First-principles data

Cs2N3Cl (P4/mbm, No. 127) / TASK (remark: doubtful) / hole mass (harmonic mean over directions): 3.084 m_e
CO2 (Pnma, No. 62) / DFT-LDA / hole mass (harmonic mean over directions): 4.197 m_e